DFT results

* pristine copper (111) substrate, surface Cu atom (bonded to 9 Cu, and to As of the adsorbate; 0.1 Å above the adsorbate-free surface's top heavy atom) beside intact adsorbed As(NMe2)3, θ = 1.14 nm⁻²: r2SCAN+rVV10 smallest bond length d(Cu–Cu) 2.51 Å, maximum Cu–Cu bond length 2.60 Å, bond length between surface Cu and adsorbate As 2.34 Å